DFT results

Q: What does r2SCAN meta-GGA give for a (0001) slab of Fe4Mn (No. 166) (12.1 Å thick film)?
A: The DOS near EF (about ±0.2 eV) is 0.870 states/eV per atom, the spin polarisation in the vicinity of the Fermi level is -74.35 % and the maximum local spin moment is 3.428 μ_B.

Q: What does DFT (PBEsol) give for Hf3NbN4 (R-3m)?
A: The DOS near EF (about ±0.2 eV) is 0.338 states/eV per atom, the Hill-averaged shear modulus GH is 167.9 GPa, the Young's modulus E in the Hill approximation is 423.0 GPa, the second-order elastic constant C11 is 502.6 GPa, the second-order elastic constant C12 is 158.1 GPa and the second-order elastic constant C13 is 217.6 GPa.

Q: What does DFT (PBEsol) give for a (11-20) slab of CrMoW2N4 (No. 187) (7.0 Å thick film)?
A: The DOS near EF (about ±0.2 eV) is 0.598 states/eV per atom.

Q: What does N12 give for Sn2Al2La3 (No. 71)?
A: The DOS near EF (about ±0.2 eV) is 1.009 states/eV per atom.

Task: estimate the DFT (PBEsol) result for the (100) surface of Ru3RhAl4 (I4/mmm) (10.5 Å film) (remark: doubtful).
Answer: DOS near EF (about ±0.2 eV) 0.722 states/eV per atom

Task: estimate the r2SCAN meta-GGA result for a (101) film of PtAl4Ge (about 14 Å thick (on the ordered crystal's own axes)).
Answer: DOS near EF (about ±0.2 eV) 0.211 states/eV per atom

Task: estimate the DFT (PBEsol) result for a (0001) slab of GaZn2Rh (No. 194) (4.0 Å thick film) (remark: doubtful).
Answer: DOS near EF (about ±0.2 eV) 0.545 states/eV per atom

Q: What does r2SCAN meta-GGA give for a (100) slab of Zn2BaSb2 (No. 129) (10.1 Å thick film)?
A: The DOS near EF (about ±0.2 eV) is 0.341 states/eV per atom.

Q: What does HSE06 hybrid DFT give for Co3Ru (No. 164)?
A: The DOS near EF (about ±0.2 eV) is 0.446 states/eV per atom, the spin polarisation in the vicinity of the Fermi level is -20.37 % and the maximum local spin moment is 2.182 μ_B.

Task: estimate the HSE06 hybrid DFT result for a (110) slab of MnWVTi (No. 216) (8.5 Å thick film).
Answer: DOS near EF (about ±0.2 eV) 0.858 states/eV per atom

Task: estimate the r2SCAN meta-GGA result for a (010) slab of Al2Fe2La2C (No. 12) (6.3 Å thick film).
Answer: DOS near EF (about ±0.2 eV) 1.001 states/eV per atom

Task: estimate the DFT (PBEsol) result for a (10-11) slab of Ni6W7 (No. 166) (12.2 Å thick film).
Answer: DOS near EF (about ±0.2 eV) 1.006 states/eV per atom

Task: estimate the DFT (PBEsol) result for V2CrB6 (P6/mmm).
Answer: DOS near EF (about ±0.2 eV) 0.472 states/eV per atom, spin polarisation in the vicinity of the Fermi level 12.23 %, Hill-averaged shear modulus GH 223.5 GPa, Young's modulus E in the Hill approximation 528.8 GPa, second-order elastic constant C11 693.0 GPa and second-order elastic constant C12 134.1 GPa

Q: What does OFR2 give for TaRh (P2/m)?
A: The DOS near EF (about ±0.2 eV) is 0.937 states/eV per atom.

Q: What does HSE06 hybrid DFT give for Pd2LaSrAs2 (No. 164)?
A: The DOS near EF (about ±0.2 eV) is 0.186 states/eV per atom.

Task: estimate the r²SCAN+SOC result for a (100) slab of ScMg4Se5 (No. 139) (7.7 Å thick film).
Answer: DOS near EF (about ±0.2 eV) 0.415 states/eV per atom

Task: estimate the optB88-vdW result for a thin (001)-oriented layer of NbZr4C4 (film thickness ~9 Å, plane indexed on the ordered lattice).
Answer: DOS near EF (about ±0.2 eV) 0.421 states/eV per atom

Task: estimate the DFT (PBEsol) result for a (001) slab of FeMnGe (No. 62) (11.2 Å thick film).
Answer: DOS near EF (about ±0.2 eV) 0.603 states/eV per atom, spin polarisation in the vicinity of the Fermi level -38.98 % and maximum local spin moment 3.323 μ_B

Q: What does r2SCAN meta-GGA give for a thin (10-10)-oriented layer of InRuSc (slab thickness of about 11 Å, indexed in the ordered cell, In atoms nearest the surface replaced with Ge)?
A: The DOS near EF (about ±0.2 eV) is 0.659 states/eV per atom.

Task: estimate the r2SCAN meta-GGA result for a (010) slab of Zn4Pd3Mg2 (No. 12) (5.9 Å thick film).
Answer: DOS near EF (about ±0.2 eV) 0.368 states/eV per atom

Task: estimate the HSE06 hybrid DFT result for the (110) surface of Mg2Pd2In3 (C2/m) (7.8 Å film).
Answer: DOS near EF (about ±0.2 eV) 0.327 states/eV per atom

Q: What does DFT (PBEsol) give for a (11-20) slab of PtSrAs (No. 187) (8.5 Å thick film)?
A: The DOS near EF (about ±0.2 eV) is 0.737 states/eV per atom.

Task: estimate the HSE06 hybrid DFT result for a (11-20) slab of GaPt2Mg4Si (No. 187) (10.8 Å thick film).
Answer: DOS near EF (about ±0.2 eV) 0.218 states/eV per atom

Task: estimate the HSE06 hybrid DFT result for SnNiSb2 (No. 156).
Answer: DOS near EF (about ±0.2 eV) 0.372 states/eV per atom and average vF 8.045 10⁵ m/s